crystal	symmetry	method	result
Nb₆AcKCl₁₈	R3, #146	r2SCAN+rVV10	mean net atomic charge of K from Bader analysis 0.90 e; mean net atomic charge of Ac from Bader analysis 2.28 e; mean net atomic charge of Nb from Bader analysis 1.39 e; mean net atomic charge of Cl from Bader analysis -0.64 e
Sc₄ZnC₂Bi	P6̄m2, #187	DFT (r2SCAN)	density of states at the Fermi level 0.43 per eV per atom